First-principles data

According to HSE06-D3(BJ) on r2SCAN+rVV10 geometries, ZrSSe stacked AbC AcB on a SnSe<sub>2</sub> layer, its Se side down and S side up (Se-Zr-S) (stacking sequence read from the bottom up, capital letters denote anions, lattice-matched by strain) (remark: not checked against measurements) has a potential step (top vacuum minus bottom vacuum) of 117.9 mV.

According to rev-vdW-DF2, subsurface interstitial F beneath the Mo/Si-terminated tetragonal MoSi<sub>2</sub>(110) surface (1.9 F atoms/nm², lowest-energy site 2.15–4.3 Å below the surface) (remark: metastable, as a structure with a displaced host atom lies over 1 eV lower) has a maximum host-atom displacement of 0.94 angstrom and an energy cost of distorting the host lattice of 2.40 eV.

At the LAK on r2SCAN geometries level, an In atom (bonded to 5 O; 3.69 Å from the defect) at an O vacancy (charge 0; the missing O was bonded to 4 In; nearest metals In at 1.5 Å, In at 2.2 Å, In at 2.2 Å, In at 2.5 Å and In at 3.7 Å) in amorphous oxide of In and Ga in the atomic ratio 3:1 (remark: such values missed their lab check, which had only other elements; a learned potential made the glass; the sign means little, as η is near 1) shows a ¹¹⁵In C_Q of 272 MHz.

At the PBEsol on rescaled r2SCAN geometries level, a free-standing (111) nanofilm (thickness 1.24 nm) of titanium disilicide (TiSi<sub>2</sub>) [Fddd] (a < b < c setting, 20 atomic layers, Si-terminated on both faces with the cut 0.28 Å above the next Si layer, ordered H adlayer of 4.4 atoms/nm² on the top face, 300 K, current along [1-10]) (remark: not checked against measurements; for the clean film: partly reconstructed from the ideal cut) shows a ballistic conductance ratio G/G<sub>clean</sub> (same crystallographic direction) of 0.704.

According to LAK + Landauer transport, the Sc-decorated Σ3(110) twist GB in bcc-Mo (sitting substitutionally on Mo positions, solute excess counted as 1.19 solute atoms per nm²) (remark: the same calculation in r2SCAN missed its lab check on pure metals' clean boundaries; the solute hardly binds there; the solute's site lies off the boundary plane; the solute changed the boundary's structure; may not be converged) has an increase in resistance-area product over the clean boundary of 0.133 fΩ m², an area-specific resistance of 0.925 fΩ m², an average electron reflection coefficient of 50.7 % and a specific Landauer conductance (per unit area) of 0.5482 ×10¹⁵ S/m².

At the harmonic transition-state theory on r2SCAN+rVV10//rev-vdW-DF2 level, H<sub>2</sub>O<sub>2</sub>* decomposition to 2 OH* on the (111) surface of iridium already carrying 1.9 cyclopentadienyl (Cp) groups per square nanometer (surface cell area 1.61 nm²) (remark: the same calculation in rev-vdW-DF2 missed its lab check on clean surfaces' barriers; the layer has a lower arrangement that the search missed; any barrier to entering the layer is left out) shows a decadic logarithm of the reactive sticking coefficient at 300 °C in the absence of blocking by the layer of 0.0.

At the G0W0@ωB97X-D3(BJ)//ωB97X-D3(BJ) level, gaseous Nb(NtBu)F3 (name: (tert-butylimido)trifluoroniobium) (remark: not checked against measurements) shows a binding energy of occupied level 13, counted from the highest, with levels of like energy grouped of 18.2 eV, a binding energy of occupied level 14, counted from the highest, with levels of like energy grouped of 22.7 eV, a binding energy of occupied level 15, counted from the highest, with levels of like energy grouped of 23.2 eV, a binding energy of occupied level 16, counted from the highest, with levels of like energy grouped of 27.2 eV and a binding energy of occupied level 17, counted from the highest, with levels of like energy grouped of 35.5 eV.

According to HSE06 on r2SCAN+rVV10 geometries, monoclinic Hf<sub>0.5</sub>Zr<sub>0.5</sub>O<sub>2</sub>, space group P21/c (coherent with the (101) plane of the polar phase at -2% biaxial strain, in its own most stable orientation, one SQS supercell (Hf<sub>16</sub>Zr<sub>16</sub>O<sub>64</sub>)) (remark: not checked against measurements; the monoclinic phase is strongly distorted) has a highest occupied electronic level measured from that of the polar Pca2_1 film, with energies lined up at the anions of -0.13 eV and a CBM position referenced to the CBM of the polar Pca21 film, using anion alignment of 0.11 eV.

According to r2SCAN with half a core hole, an O atom (neighbours Ga at 1.86 Å (which has 4 O), Ga at 1.86 Å (4 O), Ga at 1.97 Å (4 O); 2.4 Å from the defect) at an O vacancy (charge 0; the missing O was bonded to 3 Ga; nearest metals Ga at 1.4 Å, Ga at 1.6 Å, Ga at 2.0 Å, Ga at 2.8 Å and Zn at 3.1 Å) in amorphous Ga-Zn oxide (Ga:Zn = 5:1) (1 eV broadening, energy scale calibrated to ZnO's measured peak) (remark: such values missed their lab check; a learned potential made the glass) has an O K-edge absorption onset at a cross section of 0.25 Mb of 532.54 eV, a normalized first moment of the O K-edge XAS spectrum over 528–548 eV of 539.03 eV, an energy position of peak 1 of 3 in the O K-edge X-ray absorption near-edge structure of 534.5 eV, an O K-edge absorption peak energy (2nd of 3 peaks) of 537.0 eV and an oxygen K-edge NEXAFS peak position (3rd peak out of 3) of 542.8 eV.

At the PBE0-D3(BJ) on r2SCAN+rVV10 geometries level, one Kr atom in TiSi<sub>2</sub>O<sub>6</sub> glass (at one cell's bottleneck, in a ring of 2 Ti, 4 Si and 6 O atoms, centred 1.86 Å from the nearest atom of the undisturbed glass, closest contact Kr to O 2.73 Å) (remark: not checked against measurements; a learned potential made the glass) shows a permeation barrier (highest point on the lowest-barrier path through the glass, relative to the free gas) of 2.06 eV and an overall diffusion barrier along the optimal minimum-energy path (MEP) through the glass, referenced to the lowest-energy site of 2.33 eV.

According to LDA on PBEsol geometries, randomly placed Ni atoms on Cu sites in CuAl2 [I4/mcm] (24.8 per 100 lattice sites, or 74% of the Cu sites) has a g(E<sub>F</sub>), electronic density of states per atom at the Fermi level of 0.40 states/(eV atom).

At the harmonic transition-state theory on RPBE//rev-vdW-DF2 level, the reaction AlI* → Al* + I* on Al/Co-terminated CoAl(110) precovered with 5.5 P per nm² (0.91 nm² cell) (remark: the program warned about an electronic state) shows a log10 of the forward rate constant in s⁻¹ at 200 °C of -2.3, a log10 of the forward rate constant in s⁻¹ at 300 °C of 0.2 and a log10 of the forward rate constant in s⁻¹ at 400 °C of 2.0.

At the r2SCAN meta-GGA level, interstitial C near the interface of SiO2 on 4H-SiC(11-20) (4.6 Å into the amorphous SiO2 from interface 2, bonded to 1 O + 1 Si at charge +2, bonded to 1 O + 2 Si at charge -2) (remark: one site in one model; includes a wider rearrangement of the stack; not converged with the cell's size; the same calculation in HSE06 missed its lab check) shows an effective correlation energy U (negative for negative-U behavior), charge state 0 of 2.02 eV and an effective correlation energy U (negative for negative-U behavior), charge state -1 of 1.05 eV.

According to transition-state theory on rev-vdW-DF2//r2SCAN+rVV10, the reaction H* + H* → H2(g) (recombinative desorption) at two neighbouring top atoms (In-H and In-H) on InN(0001) with adsorbed H (H-covered to 0.75 monolayer, 1.30 nm² periodic surface cell) (remark: r2SCAN+rVV10 missed its lab check on barriers) has a log₁₀ of the first-order rate constant for barrier crossing at 400 °C, in s⁻¹ of 5.6, a log₁₀ of the first-order rate constant for barrier crossing at 550 °C, in s⁻¹ of 7.0 and a log₁₀ of the first-order rate constant for barrier crossing at 700 °C, in s⁻¹ of 7.9.

According to r2SCAN + transition-state theory with r2SCAN vibrations, the Zr adatom on Si-terminated C49 ZrSi2(130) (ideal cut, lowest-energy termination) (remark: this method missed its lab check on pure metals' adatoms; its lowest form is Si vacancy plus Si adatom plus Zr adatom; a lower path may exist; may depend on the cell's size; uses lower magnetic states in which it wasn't relaxed; this ideal face wouldn't be stable in equilibrium) has a log10 D<sub>defect</sub> (cm²/s) at 300 °C, ⊥ [001] of -24.0, a log10 of the surface diffusion coefficient for mass transport times layer thickness, δD_s in cm³/s, at 100 °C across [001] for the stoichiometric crystal of -67.1, a log10 of the surface diffusion coefficient for mass transport times layer thickness, δD_s in cm³/s, at 300 °C across [001] for the stoichiometric crystal of -46.3 and a log10 of the surface diffusion coefficient for mass transport times layer thickness, δD_s in cm³/s, at 400 °C across [001] for the stoichiometric crystal of -40.6.

According to HSE06 on r2SCAN+rVV10 geometries, calcium and silicon co-doped AlN, hexagonal BN-like polymorph with planarity enforced, 16.7% and 16.7% of cation sites respectively (lattice-matched in plane to wurtzite (0001), biaxially strained by -1%, one SQS supercell (Al<sub>32</sub>Ca<sub>8</sub>Si<sub>8</sub>N<sub>48</sub>)) (remark: this method missed its lab check) has a calculated energy band gap (counting any defect levels) of 3.1 eV.

According to HSE06 (partly with r2SCAN force constants) + T-matrix, Y on In's site in ZnInGaO4 [R3m] (ordered model, neutral) (remark: not checked against measurements; the real, disordered material conducts heat much less well) has a lowest resonant phonon-scattering frequency, sharp or broad, from the scattering phase shifts of 2.5 THz.

At the RPBE on r2SCAN geometries level, Fe on B's site in ZrB2 [P6/mmm] (rich limits set by the pure elements or spontaneous vacancies, ignoring other compounds) (remark: not checked against measurements; may not be converged with the cell's size) shows a Fe impurity formation energy in the Zr-rich limit, referenced to bulk Fe of 2.45 eV and a Fe impurity formation energy in the B-rich limit, referenced to bulk Fe of 3.95 eV.

At the r2SCAN meta-GGA level, an In atom (bonded to 5 O; 2.70 Å from the defect) at interstitial H (charge -1; as H on metal; nearest metals Zn at 1.8 Å, In at 1.8 Å, In at 2.7 Å, Zn at 3.3 Å and Zn at 3.3 Å) in amorphous indium gallium zinc oxide with an atomic ratio of In:Ga:Zn = 3:2:1 (remark: not checked against measurements; a learned potential made the glass; usually not the lowest form at this charge; without the cell's charged background, about 0.2 eV higher per unit of positive charge; with the core hole its sign may differ) shows an In 1s binding energy shift in the initial-state approximation, relative to the In mean in the pristine film of -0.04 eV and an initial-state chemical shift of the In 1s XPS binding energy from the same atom's defect-free value of -0.22 eV.

According to r2SCAN+rVV10, the reaction Ge-Se + H2 → Ge-H + H-Se of one molecule with one Ge-Se bond in amorphous GeSe2 (at one 2.38 Å bond picked as typical, with the attacked Ge bonded to 4 Se, and the leaving Se to 2 Ge at an angle of 80° to the bond, in the product) (remark: a learned potential made the glass) has an interatomic distance from the attacked Ge center to the leaving-group Se of 3.21 angstrom, a separation between the Ge under attack and the incoming molecule's attacking H of 1.54 angstrom, a r(attacking H···transferred H) of 4.09 angstrom and a Se···H distance (leaving atom to transferred atom) of 1.48 angstrom.

At the r2SCAN-D4/SMD//B3LYP-D4 with 12 explicit outer waters level, the aqueous equilibrium [Sb(OH)6]⁻ + C3H4O4 ⇌ [Sb(C3H2O4)(OH)4]⁻ + 2 H2O (ligand, in any protonation state: malonate) (remark: not checked against measurements, and ωB97M-V/SMD's mean absolute error on binding constants is 2.5 log units) shows a log10 equilibrium constant (25 °C) of 4.2.

According to r2SCAN meta-GGA, Al on Zn's site next to Li on Zn's site in wurtzite ZnO [P63mc] (charge 0, Cs symmetry, local vibrational mode: the 8th highest of 10, in a phonon gap) (remark: its lab check passed, but had no case like this) has a harmonic frequency of 346 cm-1, a harmonic frequency with ⁶Li replacing ⁷Li at the defect's Li site of 348 cm-1 and an ω<sub>harm</sub> (¹⁶O→¹⁸O, one O at 1.76 Å from defect Al) of 339 cm-1.

At the RPBE//rev-vdW-DF2 level, the conversion of adsorbed 1,3-cyclohexadiene into cyclo[CH<sub>2</sub>CHCHCHCHCH]* and H* on Rh(111) precovered with 7.9 CO/nm² (1.01 nm² cell, chd: 1,3-cyclohexadiene) (remark: any barrier to entering the layer is left out) shows an apparent activation energy relative to the gas-phase reactant of 1.31 eV.

At the r2SCAN with semicore states level, an O atom (bonded to 3 Ga at 1.82 to 2.31 Å) in amorphous In-Ga oxide (In:Ga = 1:2) (defect-free, quenched sample 3) (remark: such values missed their lab check; a learned potential made the glass) shows a C_Q(¹⁷O) of 5.18 MHz.

According to r2SCAN meta-GGA, one F atom captured by the Ti monovacancy in AlTi<sub>2</sub>N [P6<sub>3</sub>/mmc] (1 Al and 2 Ti around the fluorine atom) (remark: not checked against measurements) has an interstitial F–vacancy binding energy without zero-point correction (positive = attractive) of 1.00 eV and a binding energy E<sub>b</sub> between the vacancy and the F interstitial (zero-point vibrations included, positive if binding is favourable) of 0.98 eV.

At the r2SCAN ΔSCF on r2SCAN+rVV10 geometries level, a surface Hf atom (bonded to 6 O, and to N of the adsorbate; 2.9 Å below the adsorbate-free surface's top heavy atom) beside intact adsorbed Mo(NMe2)4 on amorphous HfO<sub>2</sub> with 6.7 OH groups/nm² (surface coverage 0.84 nm⁻²) (remark: its lab check passed, but had no case like this; one small patch, and a learned potential made the glass; a lower magnetic state wasn't used; its calibration, in a metal, may not carry over; at best metastable, as a reacted form is lower; less sure, as electrons probably drifted into a level that the hole pulls down; less sure for a transition metal in a compound) shows a BE(Hf 4f7/2) relative to E<sub>vac</sub> of the surface prior to adsorption (single-line experimental calibration) of 20.74 eV.

At the PBEsol on r2SCAN geometries level, the recoil ejection of SiF3 from the surface of a-SiO<sub>2</sub> with OH (reconstructed) + 5.5 HF nm⁻² (SiF<sub>3</sub> launched as a whole along the outward normal, its Si having 2 bonds to surface O and lying 1.77 Å below the outermost atom, 1.45 nm² surface cell, T = 0 K) (remark: not checked against measurements; a learned potential made the glass) shows a ΔE for removal of neutral SiF<sub>3</sub> to infinity (all atoms frozen) of 9.61 eV.

According to r2SCAN meta-GGA, Y diffusing by the vacancy mechanism in niobium (Nb) [Im-3m] (substituting for Nb, as a complex with a vacant Nb site) (remark: this method missed its lab check on differences between solutes) has an activation energy of diffusion with equilibrium vacancies of 2.74 eV and an activation energy of diffusion at a fixed vacancy concentration of -0.05 eV.

At the rev-vdW-DF2 level, an ordered monolayer of the carboxylic acid C13H23F3O2 (R-COOH → RCOO* + ½ H2, R = 12,12,12-trifluorododecyl) on bare Co(0001) (4.76 molecules per nm², 1 per cell) (remark: this kind of calculation missed its lab check; such changes were mostly too negative) shows a work function change upon coating of -0.03 eV.

According to ωB97M-V//r2SCAN+rVV10, the reaction Sr* + 2 F* + 2 HBr(g) → Sr vacancy + SrBr2(g) + 2 HF(g) at a top Sr atom (originally bonded to 7 F) on (111) surface of SrF<sub>2</sub> (1.29 nm² surface cell) (remark: r2SCAN+rVV10 missed its lab check on which materials etch) has a total reaction energy per atom removed of 5.99 eV.

At the RPBE//r2SCAN+rVV10 level, the etch step (*Ge)2(*GeI)GeI → the surface without it + GeI2(g) (GeI2 leaving, with its neighbour's I; once the site has reacted with 1 I2) on clean Ge(100) surface in the p(2×2) buckled-dimer reconstruction (1.28 nm² surface cell) (remark: r2SCAN+rVV10 missed its lab check on barriers; a structure isn't fully relaxed; for the first to leave a perfect terrace; the products lie above the transition state; the saddle covers only part of the step) shows an energy barrier of 1.57 eV.

According to r2SCAN meta-GGA, F-43m ZnTe containing 2.8×10²⁰ cm⁻³ of Ga_Zn defects (1.56% of Zn sites) (neutral dopants in a periodic supercell, lattice constants fixed at the undoped r2SCAN+rVV10 values, without SOC) (remark: not checked against measurements; its carriers are neither clearly free nor bound) has a net magnetisation per impurity atom of 0.93 Bohr magnetons, a μ(Ga) of 0.23 Bohr magnetons and a magnetic moment on the neighbours of Ga of 0.38 Bohr magnetons.